DFT results

When an O vacancy with added H near the interface of HfO2 on Si(001) (6.5 Å into the amorphous HfO2 from interface 1, the upper (001) face of Si against HfO2) is calculated with r²SCAN (remark: one site in one model; a lower structure may be missing; the passivant doesn't stay bonded at the defect; its depth differs with its charge; not checked against measurements), the energy released on binding a free H atom, with the defect in charge state +2 both before and after is 1.89 eV.